First-principles data

* Mo(CH3C(CH2)(CH3)N) on the Mo(111) surface: rev-vdW-DF2 nearest-neighbour distance from adsorbate Mo to surface Mo 2.44 Å, d_min(C–Mo), adsorbate C to surface Mo 2.42 Å, d_min(N–Mo), adsorbate N to surface Mo 2.06 Å, Mo–C bond distance in the adsorbate 2.31 Å, longest carbon-carbon bond length in the adsorbate 1.56 Å, Mo–N bond distance in the adsorbate 2.10 Å
* Mo(C6H6)(NH3)* on the Mo/N-terminated β-Mo2N(001) surface: rev-vdW-DF2 (remark: close to its periodic image, so may depend on the cell's size; some starts fell apart, so it may be short-lived) nearest-neighbour distance from adsorbate Mo to surface Mo 2.33 Å, d_min(C–Mo), adsorbate C to surface Mo 2.23 Å, longest carbon-carbon bond length in the adsorbate 1.50 Å, Mo–C bond distance in the adsorbate 2.27 Å, Mo–H bond distance in the adsorbate 2.12 Å, Mo–N bond distance in the adsorbate 2.24 Å